Simulation summary

At the r²SCAN+U level, Sr₂YCu₂CoO₇ in Fmmm shows a magnetic moment on the cobalt atom of 2.77 Bohr magnetons.
At the r2SCAN meta-GGA level, hexagonal Mn₅Si₃ shows a magnetic moment on the silicon atom of -0.17 Bohr magnetons.
At the r2SCAN meta-GGA level, GdRhIn₂ in Cmcm shows a magnetic moment on the gadolinium atom of 7.10 Bohr magnetons and a magnetic moment on the rhodium atom of -0.07 Bohr magnetons.
According to r2SCAN meta-GGA, La10RuAl3 in P63/mmc has a magnetic moment on the ruthenium atom of 0.03 Bohr magnetons.
According to r2SCAN meta-GGA, YFe₃Ga₂ in P6/mmm has a magnetic moment on the yttrium atom of -0.38 Bohr magnetons, a magnetic moment on the iron atom of 2.48 Bohr magnetons and a magnetic moment on the gallium atom of -0.12 Bohr magnetons.
According to r2SCAN meta-GGA, CoRh₃Ga₄ in P4/mmm has a magnetic moment on the cobalt atom of 1.10 Bohr magnetons.
According to r2SCAN meta-GGA, K₂EuP₄O₁₂ in I4̄ has a magnetic moment on the europium atom of 6.77 Bohr magnetons.
At the r²SCAN+rVV10 level, Cs2IrBr2F4 in I4/mmm shows a magnetic moment on the iridium atom of 0.52 Bohr magnetons and a magnetic moment on the fluorine atom of 0.06 Bohr magnetons.